DFT results

compound & space group & system & theory & remark & result \\
\hline
3C-carborundum & - & Cu dopant on a Si site, neutral charge state, spin magnetic moment 3 μ$_B$ & r²SCAN + T-matrix and Boltzmann transport & this method missed its lab check; leaves out scattering by the defect's spin or reorientation; may not be converged in the phonon mesh & critical defect density n$_c$ for a 10% loss of lattice thermal conductivity (LTC) at 300 K 3.4e+18 per cm³; critical defect density n$_c$ for a 50% loss of lattice thermal conductivity (LTC) at 300 K 8.4e+19 per cm³ \\
wurtzite aluminium nitride & P6$_3$mc, no. 186 & Si dopant on a N site, q = -1, without phonon-carrier scattering, orientational average & r²SCAN + T-matrix and Boltzmann transport & this method missed its lab check on dopants that give free carriers; the defect's scattering is probably a little low; the change in the bonds probably reaches beyond the atoms calculated & critical defect density n$_c$ for a 10% loss of lattice thermal conductivity (LTC) at 300 K 3.9e+18 per cm³; critical defect density n$_c$ for a 50% loss of lattice thermal conductivity (LTC) at 300 K 6.3e+19 per cm³ \\
IGZO & R3m, no. 160 & Fe dopant on a Zn site, orientationally averaged, ordered configuration, +1 charge state with 5 unpaired electrons, without scattering by free carriers & HSE06 (partly with r²SCAN force constants) + T-matrix and Boltzmann transport & the same calculation in r2SCAN missed its lab check on dopants that give free carriers; the defect's scattering is probably a little low; leaves out scattering by the defect's spin or reorientation; the real, disordered material conducts heat much less well & critical defect density n$_c$ for a 10% loss of lattice thermal conductivity (LTC) at 300 K 2.8e+20 per cm³ \\